First-principles data

Boltzmann equation in the hybrid HSE06 run on MgSi2C2 in R-3m, No. 166, temperature: 300 finished: mean phonon thermal conductivity at room temperature from Boltzmann transport with the HSE06 hybrid functional = 54.83 W/(m K), smallest eigenvalue of κ_lat (HSE06, phonon BTE, T = 300 K) = 35.93 W/(m K), κ_L anisotropy (max/min) at room temperature from the HSE06 phonon BTE = 1.79, phonon ⟨Γ/ω⟩ at room temperature (HSE06, BTE) = 0.40 %, off-diagonal share of the lattice thermal conductivity at room temperature in an HSE06 BTE calculation = 0.00 %
Boltzmann equation in the hybrid HSE06 run on strontium chromate (SrCrO4) in P21/c, No. 14, temperature: 300 finished: mean phonon thermal conductivity at room temperature from Boltzmann transport with the HSE06 hybrid functional = 1.14 W/(m K), smallest eigenvalue of κ_lat (HSE06, phonon BTE, T = 300 K) = 0.98 W/(m K), κ_L anisotropy (max/min) at room temperature from the HSE06 phonon BTE = 1.28, HSE06 average phonon linewidth-to-frequency ratio at room temperature = 4.7 %, off-diagonal share of the lattice thermal conductivity at room temperature in an HSE06 BTE calculation = 34.93 %
Boltzmann equation in the hybrid HSE06 run on Ba4Ga6O12Te in I-43m, temperature: 300 finished: mean phonon thermal conductivity at room temperature from Boltzmann transport with the HSE06 hybrid functional = 1.52 W/(m K), smallest eigenvalue of κ_lat (HSE06, phonon BTE, T = 300 K) = 1.52 W/(m K), κ_L anisotropy (max/min) at room temperature from the HSE06 phonon BTE = 1.00, HSE06 average phonon linewidth-to-frequency ratio at room temperature = 3.9 %, off-diagonal share of the lattice thermal conductivity at room temperature in an HSE06 BTE calculation = 21.86 %
Boltzmann equation in the hybrid HSE06 run on KGeB3 in R-3m, No. 166, temperature: 300 finished: mean phonon thermal conductivity at room temperature from Boltzmann transport with the HSE06 hybrid functional = 26.31 W/(m K), smallest eigenvalue of κ_lat (HSE06, phonon BTE, T = 300 K) = 16.12 W/(m K), κ_L anisotropy (max/min) at room temperature from the HSE06 phonon BTE = 1.95, phonon ⟨Γ/ω⟩ at room temperature (HSE06, BTE) = 0.40 %, off-diagonal share of the lattice thermal conductivity at room temperature in an HSE06 BTE calculation = 0.60 %
Boltzmann equation in the hybrid HSE06 run on sphalerite (zinc(II) sulfide), temperature: 300 finished: mean phonon thermal conductivity at room temperature from Boltzmann transport with the HSE06 hybrid functional = 35.46 W/(m K), smallest eigenvalue of the HSE06 κ_l tensor at room temperature = 35.5 W/(m K), κ_L anisotropy (max/min) at room temperature from the HSE06 phonon BTE = 1.00, phonon ⟨Γ/ω⟩ at room temperature (HSE06, BTE) = 1.90 %, off-diagonal share of the lattice thermal conductivity at room temperature in an HSE06 BTE calculation = 1.00 % [observed: thermal conductivity 26.6 W/(m K) (sphalerite)]
Boltzmann equation in the hybrid HSE06 run on Nb2TaNa3O6 in P-6m2, No. 187, temperature: 300 finished: mean phonon thermal conductivity at room temperature from Boltzmann transport with the HSE06 hybrid functional = 29.00 W/(m K), smallest eigenvalue of κ_lat (HSE06, phonon BTE, T = 300 K) = 3.86 W/(m K), κ_L anisotropy (max/min) at room temperature from the HSE06 phonon BTE = 10.78, phonon ⟨Γ/ω⟩ at room temperature (HSE06, BTE) = 0.94 %, off-diagonal share of the lattice thermal conductivity at room temperature in an HSE06 BTE calculation = 0.80 %
Boltzmann equation in the hybrid HSE06 run on Pt3Ca2O8 in R-3m, No. 166, temperature: 300 finished: mean phonon thermal conductivity at room temperature from Boltzmann transport with the HSE06 hybrid functional = 30.02 W/(m K), smallest eigenvalue of κ_lat (HSE06, phonon BTE, T = 300 K) = 16.40 W/(m K), κ_L anisotropy (max/min) at room temperature from the HSE06 phonon BTE = 2.25, phonon ⟨Γ/ω⟩ at room temperature (HSE06, BTE) = 0.61 %, off-diagonal share of the lattice thermal conductivity at room temperature in an HSE06 BTE calculation = 0.72 %
Boltzmann equation in the hybrid HSE06 run on Y3LaBaSi3O13 in P63, No. 173, temperature: 300 finished: mean phonon thermal conductivity at room temperature from Boltzmann transport with the HSE06 hybrid functional = 1.65 W/(m K), smallest eigenvalue of κ_lat (HSE06, phonon BTE, T = 300 K) = 1.47 W/(m K), κ_L anisotropy (max/min) at room temperature from the HSE06 phonon BTE = 1.18, HSE06 average phonon linewidth-to-frequency ratio at room temperature = 3.3 %, off-diagonal share of the lattice thermal conductivity at room temperature in an HSE06 BTE calculation = 31.53 %